{"formula": "PbSi8C", "sg": "No. 160", "xc": "r²SCAN+SOC", "cell volume per atom [Å³/atom]": 19.7}
{"formula": "ordered WAl0.5In0.5O4", "sg": "No. 8", "xc": "r²SCAN-L", "calculated band gap [eV]": 1.07}
{"formula": "VW3Se5Te3", "sg": "P3m1", "xc": "rVV10", "DOS within ~0.4 eV of E_F [states/eV per atom]": 0.554, "near-E_F spin polarization [%]": 8.26, "largest on-site spin moment [Bohr magnetons]": 0.880}
{"formula": "tantalum titanium carbide (TaTiC)", "sg": "No. 160", "xc": "DFT-PBEsol", "calculated band gap [eV]": 0.00}
{"formula": "Ta2W2S7Te", "sg": "P3m1", "xc": "rev-vdW-DF2", "DOS within ~0.4 eV of E_F [states/eV per atom]": 0.403}
{"formula": "scandium yttrium nitride (Sc5YN6)", "sg": "No. 123", "xc": "WC", "calculated band gap [eV]": 0.00}
{"formula": "ordered Ge0.5Si3.5C", "sg": "No. 160", "case": "(11-20) plane strained biaxially by -1.5%", "xc": "DFT (r2SCAN)", "cell volume per atom [Å³/atom]": 16.0}
{"formula": "C12H12I4CuN2", "sg": "No. 2", "xc": "r²SCAN+D3(BJ)-ATM", "remark": "doubtful: it includes the strain energy of another functional's geometry", "formation energy from the elements [eV per atom]": -0.16}